Simulation summary

According to PBE0-D3(BJ)//ωB97X-D3(BJ), the gas-phase dissociative ionization e⁻ + MoCl3(NEtMe) → MoCl2(NEtMe) + Cl⁺ + 2 e⁻ (remark: not checked against measurements) has an Eth (thermochemical, 0 K) of 16.41 eV. According to B2GP-PLYP-D3(BJ)//ωB97X-D3(BJ), the gas-phase ion-pair formation e⁻ + Ru(acac)2 → Ru(acac)⁺ + acac⁻ + e⁻ (acac: acetylacetonato) (remark: not checked against measurements) has an Eth (thermochemical, 0 K) of 8.37 eV. According to CCSD(T)//ωB97X-D3(BJ), the gas-phase dissociative electron attachment e⁻ + SiCl(NMe2) → SiCl⁻ + NMe2 (remark: not checked against measurements) has an Eth (thermochemical, 0 K) of 2.87 eV. According to PBE0-D3(BJ)//ωB97X-D3(BJ), the gas-phase dissociative ionization e⁻ + MoO2Cl2(AsH3) → MoO2Cl2 + AsH3⁺ + 2 e⁻ (remark: not checked against measurements) has an Eth (thermochemical, 0 K) of 9.79 eV. At the B2GP-PLYP-D3(BJ)//ωB97X-D3(BJ) level, the gas-phase dissociative ionization e⁻ + ZnH(OMe) → ZnH + OCH3⁺ (rearranged) + 2 e⁻ (remark: not checked against measurements) shows an Eth (thermochemical, 0 K) of 10.90 eV. According to PBE0-D3(BJ)//ωB97X-D3(BJ), the gas-phase dissociative electron attachment e⁻ + WF5(SMe) → WF5 + SMe⁻ (remark: not checked against measurements) has an Eth (thermochemical, 0 K) of 0.65 eV. At the B2GP-PLYP-D3(BJ)//ωB97X-D3(BJ) level, the gas-phase dissociative electron attachment e⁻ + RhCp → Rh + Cp⁻ (remark: not checked against measurements; a ground state's spin is unsure; an atom's spin-orbit lowering may be too small) shows an Eth (thermochemical, 0 K) of 1.40 eV. According to ωB97M-V//ωB97X-D3(BJ), the gas-phase dissociative ionization e⁻ + BMe2I → BMeI + CH3⁺ + 2 e⁻ (remark: not checked against measurements) has an Eth (thermochemical, 0 K) of 14.27 eV. At the CCSD(T)//ωB97X-D3(BJ) level, the gas-phase dissociative ionization e⁻ + GeH2(OMe2) → GeH(OMe2) + H⁺ + 2 e⁻ (remark: not checked against measurements) shows an Eth (thermochemical, 0 K) of 16.63 eV. According to B2GP-PLYP-D3(BJ)//ωB97X-D3(BJ), the gas-phase dissociative electron attachment e⁻ + As(OEt)2 → As(OEt) + OEt⁻ (remark: not checked against measurements) has an Eth (thermochemical, 0 K) of 1.41 eV. At the PBE0-D3(BJ)//ωB97X-D3(BJ) level, the reaction Ru(O2CH)(g) + e⁻ → Ru(g) + O2CH⁺(g, rearranged) + 2e⁻ (remark: not checked against measurements; an atom's spin-orbit lowering may be too small) shows an Eth (thermochemical, 0 K) of 11.21 eV. At the r2SCAN-D4//ωB97X-D3(BJ) level, the gas-phase dissociative electron attachment e⁻ + BHBr → BBr + H⁻ (remark: not checked against measurements) shows an Eth (thermochemical, 0 K) of 2.38 eV. According to ωB97M-V//ωB97X-D3(BJ), the gas-phase dissociative ionization e⁻ + SnMeCl3 → SnMeCl2⁺ + Cl + 2 e⁻ (remark: not checked against measurements) has an Eth (thermochemical, 0 K) of 11.57 eV. According to B2GP-PLYP-D3(BJ)//ωB97X-D3(BJ), the gas-phase EI fragmentation pathway AlClBr + e⁻ → AlCl + Br⁺ + 2e⁻ (remark: not checked against measurements) has an Eth (thermochemical, 0 K) of 14.01 eV. At the PBE0-D3(BJ)//ωB97X-D3(BJ) level, the gas-phase dissociative electron attachment e⁻ + PO2Cl → PO2⁻ + Cl (remark: not checked against measurements) shows an Eth (thermochemical, 0 K) of 0.25 eV. According to CCSD(T)//ωB97X-D3(BJ), the gas-phase ion-pair formation e⁻ + InH2(SiMe3) → InH2⁻ + SiMe3⁺ + e⁻ (remark: not checked against measurements) has an Eth (thermochemical, 0 K) of 7.54 eV. At the CCSD(T)//ωB97X-D3(BJ) level, the gas-phase EI fragmentation pathway AlHF + e⁻ → AlF + H⁺ + 2e⁻ (remark: not checked against measurements) shows an Eth (thermochemical, 0 K) of 14.97 eV. At the B2GP-PLYP-D3(BJ)//ωB97X-D3(BJ) level, the gas-phase dissociative electron attachment e⁻ + CoMe(CO)3 → Co(CO)3 + CH3⁻ (remark: not checked against measurements; the double hybrid and the other functionals disagree; a ground state's spin is unsure; spin-contaminated) shows an Eth (thermochemical, 0 K) of 2.94 eV. At the PBE0-D3(BJ)//ωB97X-D3(BJ) level, the gas-phase ion-pair formation e⁻ + Co(allyl)(CO)3 → Co(CO)3⁺ + allyl⁻ + e⁻ (remark: not checked against measurements; the double hybrid and the other functionals disagree) shows an Eth (thermochemical, 0 K) of 8.87 eV. According to B2GP-PLYP-D3(BJ)//ωB97X-D3(BJ), the electron-impact fragmentation of AlCl2(NH3) gas into the cation AlCl(NH3)⁺ and the atomic anion Cl⁻ (remark: not checked against measurements) has an Eth (thermochemical, 0 K) of 7.35 eV. At the PBE0-D3(BJ)//ωB97X-D3(BJ) level, gas-phase dissociative attachment (e + CF3OCHF2 → CF3⁻ + CHF2O) (parent molecule: difluoromethyl trifluoromethyl ether) (remark: not checked against measurements) shows an Eth (thermochemical, 0 K) of 2.72 eV. According to CCSD(T)//ωB97X-D3(BJ), the gas-phase dissociative ionization e⁻ + SnH3(SiMe3) → SnH3⁺ + SiMe3 + 2 e⁻ (remark: not checked against measurements) has an Eth (thermochemical, 0 K) of 10.59 eV. According to PBE0-D3(BJ)//ωB97X-D3(BJ), the gas-phase dissociative electron attachment e⁻ + CMe → C⁻ + CH3 (remark: not checked against measurements) has an Eth (thermochemical, 0 K) of 2.43 eV. According to r2SCAN-D4//ωB97X-D3(BJ), the gas-phase dissociative ionization e⁻ + 4-CF3C6H4NH2 → C7H5F3N (SMILES [NH]c1ccc(C(F)(F)F)cc1) + H⁺ + 2 e⁻ (parent molecule: 4-(trifluoromethyl)aniline) has an Eth (thermochemical, 0 K) of 17.41 eV.